DFT results

Compound & Symmetry & System & Theory & Result \\
\hline
Sn2Hg6Se6TeS & Imm2 & - & r2SCAN meta-GGA & ρ 8.728 g/cm3; mean nearest-neighbour distance 2.838 angstrom; cell parameter a 8.166 angstrom; lattice parameter b 8.271 angstrom; unit-cell parameter c 11.69 angstrom; mean bond length between the Hg site and its 6 nearest neighbours 2.936 angstrom \\
Ni$_3$Au$_3$Ga$_2$ & Pmmm & - & r2SCAN meta-GGA & elastic-constant Debye temperature T$_D$ 249.8 K \\
Bi$_2$SiN$_2$O$_2$ & P$\bar{3}$m1 & - & MACE-MPA-0 (machine-learned potential) & elastic constant C$_{11}$ 105.9 GPa; elastic constant C$_{12}$ 66.08 GPa; elastic constant C$_{13}$ 78.06 GPa; elastic constant C$_{33}$ 205.3 GPa; elastic constant C$_{44}$ -0.77 GPa \\
InGaP$_2$ & P3m1 & (0001) biaxial strain, ε = +0.75% & GLLB-SC & hole conductivity effective mass (directional harmonic mean) 0.243 m_e \\